DFT results

* clean Al(111) single-crystal surface, ordered monolayer of the sulfonic acid C18H38O3S (R-SO3H → RSO3* + ½ H2, R = octadecyl), packing density 3.63 molecules/nm², 1 per supercell: optB88-vdW on rev-vdW-DF2 geometries (remark: not checked against measurements; noisy by about 0.05 eV) substrate work function before coating 4.23 eV